Formula	System	Theory	Remark	Nuclear quadrupole coupling constant C_Q of ⁶⁷Zn [MHz]
amorphous InGaZnO4 (cooled at 270 K/ps)	Zn atom (bonded to 4 O; to 3 O without the defect; 3.82 Å from the defect) at interstitial H (charge -1; as H on metal; nearest metals Zn at 1.6 Å, Zn at 1.8 Å, In at 2.7 Å, Zn at 3.2 Å and Zn at 3.6 Å)	HSE06 on r2SCAN geometries	such values missed their lab check; a learned potential made the glass; the structure isn't a minimum in HSE06; usually not the lowest form at this charge	47.0